{"compound": "(101) face of α-cristobalite (SiO2) bearing 4.9 single silanols (≡Si–OH) per square nanometre", "system": "reaction O-GeCl3* + NH3 → O-GeCl2(NH2)* + HCl (co-reactant's ligand exchange; following O-H* + GeCl4 → O-GeCl3* + HCl; the grafted Ge is bonded to one O of the surface), 1.63 nm² surface cell", "method": "HSE06-D3(BJ)//r²SCAN+rVV10 with a CCSD(T) cluster correction", "remark": "r2SCAN+rVV10 missed its lab check on barriers", "ΔE‡ relative to the adsorbed reactants [eV]": 0.86, "TS energy relative to isolated reactants [eV]": 0.14, "reverse barrier from the adsorbed products [eV]": 0.38, "overall Ea (max. rise from any state to a later state, incl. desorption) [eV]": 0.88}